optPBE-vdW predicts that a neutral Nb vacancy defect in Nb-Cu-Sn compound Nb₂CuSn (P4/mmm, tetragonal) (32-atom supercell, referenced to the pure elements) (remark: doubtful: it includes the strain energy of another functional's geometry) has an energy of formation of 1.00 eV.